* amorphous In-Ga-Zn-O (In:Ga:Zn = 1:2:1), O atom (bonded to 2 Ga and 1 Zn; 3.10 Å from the defect) at interstitial H (charge -1; as H on metal; nearest metals Ga at 1.6 Å, Ga at 2.7 Å, Zn at 2.7 Å, Zn at 3.0 Å and Zn at 3.3 Å): r²SCAN (remark: not checked against measurements; a learned potential made the glass; usually not the lowest form at this charge; without the cell's charged background, about 0.2 eV higher per unit of positive charge; with the core hole its sign may differ) initial-state contribution to the O 1s binding energy shift from the average over O atoms in the defect-free film -0.10 eV, initial-state ΔBE(O 1s) vs. the same atom without the defect -0.24 eV
* amorphous oxide of Ga and Zn in the atomic ratio 1:1, O atom (bonded to 2 Ga and 1 Zn; 3.53 Å from the defect) at interstitial H (charge +1; as a hydroxyl; nearest metals Ga at 2.4 Å, Zn at 2.6 Å, Ga at 3.2 Å, Zn at 3.4 Å and Zn at 3.6 Å): r²SCAN (remark: not checked against measurements; a learned potential made the glass; includes a lasting rearrangement of the glass; without the cell's charged background, about 0.2 eV higher per unit of positive charge; with the core hole its sign may differ) initial-state contribution to the O 1s binding energy shift from the average over O atoms in the defect-free film 0.30 eV, initial-state ΔBE(O 1s) vs. the same atom without the defect -0.17 eV
* amorphous In-Ga-Zn-O (In:Ga:Zn = 1:4:1), O atom (bonded to 1 In, 1 Ga and 1 Zn; 3.62 Å from the defect) at an O vacancy (charge 0; the missing O was bonded to 1 In, 1 Ga and 1 Zn; nearest metals Ga at 1.5 Å, In at 1.8 Å, Zn at 2.5 Å, Ga at 3.3 Å and Ga at 3.5 Å): r²SCAN (remark: not checked against measurements; a learned potential made the glass; with the core hole its sign may differ) initial-state contribution to the O 1s binding energy shift from the average over O atoms in the defect-free film -0.66 eV, initial-state ΔBE(O 1s) vs. the same atom without the defect -0.40 eV
* amorphous oxide of In and Ga in the atomic ratio 1:5, O atom (bonded to 1 In and 2 Ga; 1.72 Å from the defect) at an O vacancy (charge +2; the missing O was bonded to 2 In and 2 Ga; nearest metals Ga at 1.7 Å, Ga at 2.2 Å, In at 2.5 Å, In at 2.9 Å and Ga at 3.1 Å): r²SCAN (remark: not checked against measurements; a learned potential made the glass; includes a lasting rearrangement of the glass; without the cell's charged background, about 0.2 eV higher per unit of positive charge; with the core hole its sign may differ) initial-state contribution to the O 1s binding energy shift from the average over O atoms in the defect-free film 0.37 eV, initial-state ΔBE(O 1s) vs. the same atom without the defect 0.48 eV
* amorphous In-Ga-Zn-O (In:Ga:Zn = 1:3:2), O atom (bonded to 1 In and 2 Zn; 3.01 Å from the defect) at an O vacancy (charge 0; the missing O was bonded to 2 In, 1 Ga and 1 Zn; nearest metals In at 1.8 Å, Zn at 1.9 Å, In at 2.3 Å, Zn at 3.2 Å and Ga at 3.2 Å): r²SCAN (remark: not checked against measurements; a learned potential made the glass; includes a lasting rearrangement of the glass; with the core hole its sign may differ) initial-state contribution to the O 1s binding energy shift from the average over O atoms in the defect-free film -0.64 eV, initial-state ΔBE(O 1s) vs. the same atom without the defect 0.35 eV
* amorphous In-Ga-Zn-O (In:Ga:Zn = 2:1:2), O atom (bonded to 3 In and 1 Zn; 3.82 Å from the defect) at interstitial H (charge +1; as a hydroxyl; nearest metals Zn at 2.4 Å, Zn at 2.4 Å, In at 2.5 Å, In at 2.6 Å and Ga at 2.7 Å): r²SCAN (remark: not checked against measurements; a learned potential made the glass; without the cell's charged background, about 0.2 eV higher per unit of positive charge; with the core hole its sign may differ) initial-state contribution to the O 1s binding energy shift from the average over O atoms in the defect-free film 0.31 eV, initial-state ΔBE(O 1s) vs. the same atom without the defect 0.15 eV
* amorphous In-Ga-Zn-O (In:Ga:Zn = 2:1:1), O atom (bonded to 1 In and 2 Ga; 3.89 Å from the defect) at an O vacancy holding one H (charge -1; as H on metal; the missing O was bonded to 1 In, 1 Ga and 1 Zn; nearest metals Ga at 1.5 Å, In at 1.9 Å, Zn at 2.4 Å, Ga at 3.4 Å and Ga at 3.6 Å): r²SCAN (remark: not checked against measurements; a learned potential made the glass; it may ionize in a larger cell; metals trap two of the electrons, and in HSE06 such forms are almost never as stable as charge +1; without the cell's charged background, about 0.2 eV higher per unit of positive charge; with the core hole its sign may differ) initial-state contribution to the O 1s binding energy shift from the average over O atoms in the defect-free film 0.09 eV, initial-state ΔBE(O 1s) vs. the same atom without the defect 0.03 eV
* amorphous In-Ga-Zn-O (In:Ga:Zn = 2:3:1), O atom (bonded to 3 In and 1 Zn; 3.13 Å from the defect) at an O vacancy (charge 0; the missing O was bonded to 3 In; nearest metals In at 1.8 Å, In at 2.0 Å, In at 2.5 Å, Zn at 3.4 Å and Ga at 3.5 Å): r²SCAN (remark: not checked against measurements; a learned potential made the glass; with the core hole its sign may differ) initial-state contribution to the O 1s binding energy shift from the average over O atoms in the defect-free film 0.05 eV, initial-state ΔBE(O 1s) vs. the same atom without the defect -0.01 eV
* amorphous In-Ga-Zn-O (In:Ga:Zn = 5:1:6), O atom (bonded to 1 Ga and 2 Zn; 3.53 Å from the defect) at interstitial H (charge -1; as a hydroxyl; nearest metals Zn at 2.3 Å, In at 2.5 Å, Ga at 2.8 Å, In at 3.0 Å and Zn at 3.2 Å): r²SCAN (remark: not checked against measurements; a learned potential made the glass; it may ionize in a larger cell; metals trap two of the electrons, and in HSE06 such forms are almost never as stable as charge +1; includes a lasting rearrangement of the glass; without the cell's charged background, about 0.2 eV higher per unit of positive charge; with the core hole its sign may differ) initial-state contribution to the O 1s binding energy shift from the average over O atoms in the defect-free film 0.00 eV, initial-state ΔBE(O 1s) vs. the same atom without the defect 0.20 eV
* amorphous oxide of In and Ga in the atomic ratio 1:1, O atom (bonded to 1 In and 2 Ga; 1.54 Å from the defect) at interstitial H (charge -1; as a hydroxyl; nearest metals Ga at 2.3 Å, In at 2.6 Å, In at 2.7 Å, Ga at 2.7 Å and Ga at 2.7 Å): r²SCAN (remark: not checked against measurements; a learned potential made the glass; metals trap two of the electrons, and in HSE06 such forms are almost never as stable as charge +1; includes a lasting rearrangement of the glass; without the cell's charged background, about 0.2 eV higher per unit of positive charge; with the core hole its sign may differ) initial-state contribution to the O 1s binding energy shift from the average over O atoms in the defect-free film -0.31 eV, initial-state ΔBE(O 1s) vs. the same atom without the defect 0.17 eV
* amorphous oxide of In and Zn in the atomic ratio 5:1, O atom (bonded to 3 In and 1 Zn; 2.79 Å from the defect) at interstitial H (charge -1; as a hydroxyl; nearest metals Zn at 2.5 Å, In at 2.7 Å, In at 2.9 Å, In at 2.9 Å and In at 3.1 Å): r²SCAN (remark: not checked against measurements; a learned potential made the glass; it may ionize in a larger cell; metals trap two of the electrons, and in HSE06 such forms are almost never as stable as charge +1; includes a lasting rearrangement of the glass; without the cell's charged background, about 0.2 eV higher per unit of positive charge; with the core hole its sign may differ) initial-state contribution to the O 1s binding energy shift from the average over O atoms in the defect-free film 0.17 eV, initial-state ΔBE(O 1s) vs. the same atom without the defect 0.02 eV
* amorphous In-Ga-Zn-O (In:Ga:Zn = 10:1:1), O atom (bonded to 3 In; 3.26 Å from the defect) at an O vacancy (charge 0; the missing O was bonded to 2 In and 1 Ga; nearest metals In at 1.7 Å, Ga at 1.8 Å, In at 2.6 Å, Zn at 3.7 Å and Ga at 3.8 Å): r²SCAN (remark: not checked against measurements; a learned potential made the glass; with the core hole its sign may differ) initial-state contribution to the O 1s binding energy shift from the average over O atoms in the defect-free film -0.38 eV, initial-state ΔBE(O 1s) vs. the same atom without the defect 0.24 eV
* amorphous oxide of Ga and Zn in the atomic ratio 5:1, O atom (bonded to 3 Ga; 3.33 Å from the defect) at an O vacancy (charge +2; the missing O was bonded to 3 Ga; nearest metals Ga at 2.0 Å, Ga at 2.1 Å, Ga at 2.7 Å, Ga at 2.9 Å and Ga at 3.3 Å): r²SCAN (remark: not checked against measurements; a learned potential made the glass; includes a lasting rearrangement of the glass; without the cell's charged background, about 0.2 eV higher per unit of positive charge; with the core hole its sign may differ) initial-state contribution to the O 1s binding energy shift from the average over O atoms in the defect-free film 0.25 eV, initial-state ΔBE(O 1s) vs. the same atom without the defect -0.32 eV
* amorphous oxide of In and Zn in the atomic ratio 1:5, O atom (bonded to 4 Zn; 2.99 Å from the defect) at an O vacancy (charge 0; the missing O was bonded to 1 In and 3 Zn; nearest metals Zn at 1.5 Å, Zn at 2.0 Å, Zn at 2.4 Å, In at 2.5 Å and Zn at 3.1 Å): r²SCAN (remark: not checked against measurements; a learned potential made the glass; with the core hole its sign may differ) initial-state contribution to the O 1s binding energy shift from the average over O atoms in the defect-free film -0.22 eV, initial-state ΔBE(O 1s) vs. the same atom without the defect -0.15 eV
* amorphous oxide of In and Ga in the atomic ratio 1:2, O atom (bonded to 1 In and 2 Ga; 3.13 Å from the defect) at interstitial H (charge -1; as a hydroxyl; nearest metals Ga at 2.4 Å, In at 2.7 Å, Ga at 2.8 Å, Ga at 3.1 Å and Ga at 3.2 Å): r²SCAN (remark: not checked against measurements; a learned potential made the glass; metals trap two of the electrons, and in HSE06 such forms are almost never as stable as charge +1; includes a lasting rearrangement of the glass; without the cell's charged background, about 0.2 eV higher per unit of positive charge; with the core hole its sign may differ) initial-state contribution to the O 1s binding energy shift from the average over O atoms in the defect-free film -0.19 eV, initial-state ΔBE(O 1s) vs. the same atom without the defect 0.23 eV
* amorphous In-Ga-Zn-O (In:Ga:Zn = 3:2:1), O atom (bonded to 4 In; 3.91 Å from the defect) at interstitial H (charge -1; as a hydroxyl; nearest metals Ga at 2.4 Å, In at 2.5 Å, In at 2.8 Å, In at 3.0 Å and In at 3.6 Å): r²SCAN (remark: not checked against measurements; a learned potential made the glass; it may ionize in a larger cell; metals trap two of the electrons, and in HSE06 such forms are almost never as stable as charge +1; without the cell's charged background, about 0.2 eV higher per unit of positive charge; with the core hole its sign may differ) initial-state contribution to the O 1s binding energy shift from the average over O atoms in the defect-free film 0.10 eV, initial-state ΔBE(O 1s) vs. the same atom without the defect 0.12 eV
* amorphous In-Ga-Zn-O (In:Ga:Zn = 1:3:6), O atom (bonded to 1 In and 3 Zn; 2.76 Å from the defect) at interstitial H (charge +1; as a hydroxyl; nearest metals Zn at 2.4 Å, Zn at 2.4 Å, Zn at 2.5 Å, In at 2.8 Å and Ga at 2.8 Å): r²SCAN (remark: not checked against measurements; a learned potential made the glass; includes a lasting rearrangement of the glass; without the cell's charged background, about 0.2 eV higher per unit of positive charge; with the core hole its sign may differ) initial-state contribution to the O 1s binding energy shift from the average over O atoms in the defect-free film 0.09 eV, initial-state ΔBE(O 1s) vs. the same atom without the defect 0.39 eV
* amorphous In-Ga-Zn-O (In:Ga:Zn = 3:1:1), O atom (bonded to 1 In and 2 Ga; 3.62 Å from the defect) at an O vacancy (charge +2; the missing O was bonded to 1 In, 1 Ga and 1 Zn; nearest metals In at 2.1 Å, Ga at 2.1 Å, Zn at 2.4 Å, In at 3.2 Å and Ga at 3.3 Å): r²SCAN (remark: not checked against measurements; a learned potential made the glass; without the cell's charged background, about 0.2 eV higher per unit of positive charge; with the core hole its sign may differ) initial-state contribution to the O 1s binding energy shift from the average over O atoms in the defect-free film 0.41 eV, initial-state ΔBE(O 1s) vs. the same atom without the defect 0.15 eV
* amorphous In-Zn oxide (In:Zn = 2:1), O atom (bonded to 1 In and 2 Zn; 3.46 Å from the defect) at an O vacancy holding one H (charge +1; as H on metal; the missing O was bonded to 3 In and 1 Zn; nearest metals In at 2.0 Å, Zn at 2.2 Å, In at 2.2 Å, In at 2.7 Å and Zn at 3.3 Å): r²SCAN (remark: not checked against measurements; a learned potential made the glass; without the cell's charged background, about 0.2 eV higher per unit of positive charge; with the core hole its sign may differ) initial-state contribution to the O 1s binding energy shift from the average over O atoms in the defect-free film -0.71 eV, initial-state ΔBE(O 1s) vs. the same atom without the defect -0.02 eV
* amorphous oxide of Ga and Zn in the atomic ratio 2:1, O atom (bonded to 2 Ga and 1 Zn; 3.35 Å from the defect) at an O vacancy (charge +2; the missing O was bonded to 2 Ga and 1 Zn; nearest metals Zn at 1.9 Å, Ga at 2.5 Å, Ga at 2.8 Å, Ga at 2.8 Å and Ga at 3.2 Å): r²SCAN (remark: not checked against measurements; a learned potential made the glass; without the cell's charged background, about 0.2 eV higher per unit of positive charge; with the core hole its sign may differ) initial-state contribution to the O 1s binding energy shift from the average over O atoms in the defect-free film 0.30 eV, initial-state ΔBE(O 1s) vs. the same atom without the defect 0.04 eV
* amorphous form of Ga2O3, O atom (neighbours Ga at 1.81 Å (which has 4 O), Ga at 1.84 Å (4 O), Ga at 2.03 Å (5 O)), quenched, defect-free, sample ID 7: r²SCAN (remark: not checked against measurements; a learned potential made the glass) initial-state contribution to the O 1s binding energy shift from the average over O atoms in the defect-free film 0.44 eV
* amorphous In-Ga-Zn oxide (In:Ga:Zn = 1:1:2), O atom (bonded to 2 In and 2 Zn; 3.09 Å from the defect) at an O vacancy holding one H (charge -1; as H on metal; the missing O was bonded to 1 In and 3 Zn; nearest metals Zn at 1.7 Å, In at 1.8 Å, Zn at 2.2 Å, Zn at 2.5 Å and Zn at 3.5 Å): r²SCAN (remark: not checked against measurements; a learned potential made the glass; it may ionize in a larger cell; metals trap two of the electrons, and in HSE06 such forms are almost never as stable as charge +1; without the cell's charged background, about 0.2 eV higher per unit of positive charge; with the core hole its sign may differ) initial-state contribution to the O 1s binding energy shift from the average over O atoms in the defect-free film -0.25 eV, initial-state ΔBE(O 1s) vs. the same atom without the defect -0.09 eV
* amorphous oxide of Ga and Zn in the atomic ratio 1:2, O atom (bonded to 1 Ga and 2 Zn; 3.91 Å from the defect) at an O vacancy (charge 0; the missing O was bonded to 1 Ga and 3 Zn; nearest metals Ga at 1.4 Å, Zn at 2.0 Å, Zn at 2.4 Å, Zn at 2.5 Å and Ga at 3.4 Å): r²SCAN (remark: not checked against measurements; a learned potential made the glass; includes a lasting rearrangement of the glass; with the core hole its sign may differ) initial-state contribution to the O 1s binding energy shift from the average over O atoms in the defect-free film -0.27 eV, initial-state ΔBE(O 1s) vs. the same atom without the defect -0.23 eV
* reduced-density amorphous InGaZnO4 (ρ = 4.75 g cm⁻³), O atom (bonded to 1 In, 1 Ga and 1 Zn; 3.16 Å from the defect) at an O vacancy holding two H (charge 0; as two H on metals; the missing O was bonded to 2 In, 1 Ga and 1 Zn; nearest metals In at 2.0 Å, Ga at 2.3 Å, Zn at 2.6 Å, In at 2.6 Å and Zn at 3.5 Å): r²SCAN (remark: not checked against measurements; a learned potential made the glass; includes a lasting rearrangement of the glass; with the core hole its sign may differ) initial-state contribution to the O 1s binding energy shift from the average over O atoms in the defect-free film 0.28 eV, initial-state ΔBE(O 1s) vs. the same atom without the defect 0.02 eV